Within HSE06 hybrid DFT, Pd replacing Ag (Pd_Ag) (site 6 of 6) in Ag2Cu intermetallic (#156) (sublattice concentration 1/24) is found to have a ΔE_sub of -0.60 eV.

Bi substituting for Ge in Ti4Co7Ge6 (Im-3m) (1 in 12) was studied in GGA-PBEsol, where its ΔE_sub equals 2.48 eV.

Within HSE06 hybrid DFT, Hf replacing Sr (Hf_Sr) (site 2 of 2) in strontium tantalum aluminum oxide (Sr3TaAl2O9) (#164) (sublattice concentration 1/9) is found to have a ΔE_sub of -4.86 eV.

Sb replacing Pb (Sb_Pb) (site 5 of 5) in Pb5Sn2Se2Te5 (#8) (sublattice concentration 1/15) was studied in HSE06 hybrid DFT, where its ΔE_sub equals 1.53 eV.